Simulation summary

We ran N12 on Zr2PbP (space group P63/mmc) and found that its calculated VBM–CBM gap is 0.0 eV.
We ran PET-OMat-S (machine-learned potential) on Mn2FeAl (space group Fm-3m) (remark: not the ground state) and found that its formation energy per atom is -0.1 eV per atom.
We ran PET-OMAD-S+D3(BJ) (machine-learned potential) on P2-type sodium cobalt oxide (+4.5% shear strain between [1-100] and [0001]) and found that its elastic strain energy is 3.893 meV/atom and its σ_shear is 3.040 GPa.
When PuCaO4 (space group R-3m) is calculated with PBEsol+U, the cell volume per atom is 13 Å^3/atom.
We ran HSE on AlAgGeS4 (space group I-4) (+2% uniaxial strain along [001]) and found that its energy at which optical absorption first reaches 10 per micrometre is 3.570 eV, its spectral reflectance at 589 nm is 19.08 %, its real part of the complex refractive index at 589 nm is 2.551, its k (589 nm) is 0.000, its real part of the complex refractive index at 193 nm is 2.845 and its k (193 nm) is 1.869.
When VMn2Si (space group P4/mmm) (-1.5% biaxial strain in the (001) plane) is calculated with PBEsol+DMFT, the largest persistent d-electron local moment in the paramagnet is 0.373 Bohr magnetons, the maximum instantaneous local moment of a d shell is 1.879 Bohr magnetons and the m*/m_band is 1.455.
We ran HSE on LiNaAl2Se4 (space group Pmm2) and found that its energy relative to the I-42m ordering is -1.686 meV/atom.
When MgMn2O4 (magnesium manganese(III) oxide) (space group Fd-3m) (on the lattice of MgNi2O4) is calculated with r²SCAN, the density of states N(E) averaged over approximately EF ± 0.4 eV is 0.544 states/eV per atom, the degree of spin polarisation around EF is 98.75 % and the maximum spin magnetic moment on a single atom is 3.758 Bohr magnetons.
When Mg2Sn5ZnO8 (space group P4mm) is calculated with rev-vdW-DF2 (remark: doubtful), the mh* (harmonic average over directions) is 0.886 m0.
When HfTi2PdNi3P4 (space group Pm) (at 4 GPa) is calculated with HSE, the calculated VBM–CBM gap is 0.0 eV.
We ran revTPSS on AlBN2 (space group Pmm2) and found that its calculated direct gap Eg,dir is 2.817 eV.
When CaAlCuS3 (space group Cmcm) is calculated with MACE-MPA-0 (machine-learned potential), the cell volume per atom is 18 Å^3/atom.
We ran rev-vdW-DF2 on Bi2CdMgNaRb (space group Pmm2) (remark: doubtful: it includes the strain energy of another functional's geometry) and found that its formation energy per atom is -0.4 eV per atom.
When CoMnCaBaO5 (space group I4/mmm) (-1% uniaxial strain along [001]) is calculated with GGA-PBEsol (remark: doubtful), the elastic strain energy is 0.549 meV/atom and the stress along the uniaxial loading direction (positive for tension) is -1.431 GPa.
When Al3GaInP5 (space group R3m) (+3.6% biaxial strain in the (0001) plane, other dimensions held) is calculated with SCAN, the calculated direct gap Eg,dir is 1.357 eV.
We ran DFT-LDA on Nb2SSeTe2 (space group P3m1) (on the lattice of Mo2SSeTe2) and found that its density of states N(E) averaged over approximately EF ± 0.4 eV is 0.907 states/eV per atom.